Formula, Symmetry, System, Functional, Remark, Result
Ta3W5C3N5, Pm, -, TM, -, electronic density of states near the Fermi level (within about 0.4 eV) 0.430 states/eV per atom
rhombohedral MgO8Pt3, "R-3m, rhombohedral", "nanosheet, 1 ML", MACE-MPA-0+D3(BJ) (machine-learned potential), -, formation energy -0.84 eV/atom
M'-yttrium orthotantalate, "P2/c, monoclinic", "Ru substituting for Ta, 1 of 4 replaced", r²SCAN+D3(BJ)-ATM, "doubtful: differences from other cells or methods may come from unequal k-meshes, smearings or other settings", maximum atom-resolved spin moment 1.640 μ_B
WVO4, P-421m, "Nb substituting for W, 25% Nb", r²SCAN, "doubtful: the cells may be in different spin or electronic states, so their differences needn't come from the stated change", total magnetic moment per cell 11 μ_B
orthorhombic CsHg2Se4Tl, "I222, orthorhombic", -, PET-MAD-S 1.6+D3(BJ) (machine-learned potential), -, Γ-point frequency of the computational cell's topmost phonon branch 242.1 cm-1
ThC (thorium(IV) carbide), -, "(001) thin film, ~8 Å thick, outermost Th replaced by Nb", HSE12s+SOC, -, electronic density of states near the Fermi level (within about 0.2 eV) 0.409 states/eV per atom
hexagonal GaMg3, "P-6m2, hexagonal", "(11-20)-oriented surface, 6.4 Å thick film", GGA-PBEsol, -, work function 3.60 eV
monoclinic F3GaH3N, "C2, monoclinic", "Zn substituting for Ga, 1 of 6 replaced", DFT-LDA, doubtful: it includes the strain energy of another functional's geometry, substitution energy E_sub 3.52 eV